Computed values

| formula | system | theory | remark | shortest distance from the molecule's Cl to the surface's W [Å] | h(Mo) of the precursor above the uppermost heavy atom of the unperturbed layer [Å] | net Bader charge on the adsorbed molecule [e] |
|---|---|---|---|---|---|---|
| pristine W(110) | MoCl5 adsorbed on a full inhibitor layer of benzoic acid (bound by PhCOOH → C7H5O2* + ½ H2; 2.0 per nm²), surface cell area 1.48 nm² | r2SCAN+rVV10 | the inhibitors move aside, over an unknown barrier | 2.49 | 2.9 | -0.73 |